Computed values

Within r2SCAN, TiV5Cr6 in Immm is found to have a resistivity times mean free path along worst axis of 11.4 ×10⁻¹⁶ Ω m² and a spin polarisation of current of -3 %. MgAuZn4 in Cmcm was studied in r2SCAN, where its resistivity times mean free path along worst axis equals 12.9 ×10⁻¹⁶ Ω m². Within r2SCAN, MoNi12Sn3 in P4/mmm is found to have a resistivity times mean free path along worst axis of 44.9 ×10⁻¹⁶ Ω m² and a spin polarisation of current of 13 %. Y3Si in Pnma was studied in r2SCAN, where its resistivity times mean free path along worst axis equals 93.7 ×10⁻¹⁶ Ω m² and its spin polarisation of current equals 22 %. Within r2SCAN, ScAuIn in P-62c is found to have a resistivity times mean free path along worst axis of 93.9 ×10⁻¹⁶ Ω m². Mn3RuN in Pmmm was studied in r2SCAN, where its resistivity times mean free path along worst axis equals 35.6 ×10⁻¹⁶ Ω m². Sc3MgPt4 in P4/mmm was studied in r2SCAN, where its resistivity times mean free path along worst axis equals 8.88 ×10⁻¹⁶ Ω m². Nb2RuAl3 in P6_3/mmc was studied in r2SCAN, where its resistivity times mean free path along worst axis equals 16.0 ×10⁻¹⁶ Ω m².